Computed values

ωB97M-V/SMD//B3LYP-D4 predicts that the aqueous Si–Ge cleavage intermediate of Si(GeH3)(OH)2-GeH3 (cluster model for SiGe) with HF as the attacking reagent (1 further explicit water, etchant at 1 mol/L, associative path; at this point: adduct) has a Wiberg bond index of the Si–Ge bond to the leaving group of 0.91, an IAO charge on the central Si atom of 1.22 e, an IAO charge on the leaving Ge of 0.16 e and a Si-F Wiberg bond order (new bond) of 0.44.
ωB97M-V/SMD//B3LYP-D4 predicts that the second transition state in the aqueous cleavage of the Si-Ge bond of Si(GeH3)(OH)2-GeH3 (a cluster model of SiGe) by water (6 further explicit waters, in pure water, associative path; at this point: Si-Ge breaks and H transfer) has a Wiberg bond index of the Si–Ge bond to the leaving group of 0.52, an IAO charge on the central Si atom of 1.35 e and an IAO charge on the leaving Ge of -0.17 e.
ωB97M-V/SMD//B3LYP-D4 gives the first saddle point along the reaction coordinate for Si–Ge cleavage by OH⁻ in water (SiGe modeled as a Si(GeH3)(OH)F-GeH3 cluster) (3 further explicit waters, etchant at 1 mol/L, associative path; at this point: Si-O forms and 2 H transfers) a Wiberg bond index of the Si–Ge bond to the leaving group of 0.91, an IAO charge on the central Si atom of 1.21 e, an IAO charge on the leaving Ge of 0.16 e and a Wiberg bond order of the Si–O bond being formed of 0.10.
ωB97M-V/SMD//B3LYP-D4 gives TS2 for the aqueous H2O2 oxidation of the Si-Ge bond in the Si(GeH3)(OH)2-GeH3 cluster model of SiGe (1 further explicit water, etchant at 1 mol/L, multistep oxidation; at this point: Ge-O forms, Si-Ge breaks, O-O breaks and H transfer) a Wiberg bond index of the Si–Ge bond to the leaving group of 0.67, an IAO charge on the central Si atom of 1.27 e and an IAO charge on the leaving Ge of 0.11 e.
ωB97M-V/SMD//B3LYP-D4 gives the Si(OH)F2-GeH3 cluster model of SiGe at the third transition state of silicon–germanium bond scission by HF2⁻ in water (3 further explicit waters, etchant at 1 mol/L, associative path; at this point: Si-Ge breaks) a Wiberg bond index of the Si–Ge bond to the leaving group of 0.08, an IAO charge on the central Si atom of 2.05 e and an IAO charge on the leaving Ge of -0.39 e.
ωB97M-V/SMD//B3LYP-D4 gives the first intermediate on the reaction path for Si–Ge cleavage by HF2⁻(aq) in SiGe modeled as the Si(OH)2F-GeH3 cluster (3 further explicit waters, etchant at 1 mol/L, associative path; at this point: adduct) a Wiberg bond index of the Si–Ge bond to the leaving group of 0.85, an IAO charge on the central Si atom of 1.63 e and an IAO charge on the leaving Ge of 0.10 e.
ωB97M-V/SMD//B3LYP-D4 gives the second intermediate in the aqueous cleavage of the Si-Ge bond of Si(GeH3)(OH)2-GeH3 (a cluster model of SiGe) by HF with HCl (3 further explicit waters, etchant at 1 mol/L, its parts already together, associative path; at this point: adduct) a Wiberg bond index of the Si–Ge bond to the leaving group of 0.75, an IAO charge on the central Si atom of 1.30 e, an IAO charge on the leaving Ge of -0.02 e and a Si-F Wiberg bond order (new bond) of 0.42.
ωB97M-V/SMD//B3LYP-D4 predicts that the first transition state in the aqueous oxidation of the Si-Ge bond of SiH2(GeH3)-GeH3 (a cluster model of SiGe) by HO2⁻ (1 further explicit water, etchant at 1 mol/L, multistep oxidation; at this point: Si-O forms) has a Wiberg bond index of the Si–Ge bond to the leaving group of 0.98, an IAO charge on the central Si atom of 0.34 e, an IAO charge on the leaving Ge of 0.22 e and a Wiberg bond order of the Si–O bond being formed of 0.10.
ωB97M-V/SMD//B3LYP-D4 predicts that water-solvated Si(GeH3)(OH)F-GeH3 (reactant, before attack at the bond written as a dash) has a Wiberg bond index of the Si–Ge bond to the leaving group of 0.94, an IAO charge on the central Si atom of 1.18 e, an IAO charge on the leaving Ge of 0.19 e, a HOMO energy of -9.222 eV and an E_LUMO (possibly a diffuse state) of 0.920 eV.
ωB97M-V/SMD//B3LYP-D4 gives the first intermediate on the reaction path for Si–Ge cleavage by OH⁻(aq) in SiGe modeled as the SiH2(GeH3)-GeH3 cluster (no further explicit waters, etchant at 1 mol/L, associative path; at this point: adduct) a Wiberg bond index of the Si–Ge bond to the leaving group of 0.60, an IAO charge on the central Si atom of 0.71 e, an IAO charge on the leaving Ge of -0.06 e and a Si-O Wiberg bond order (new bond) of 0.63.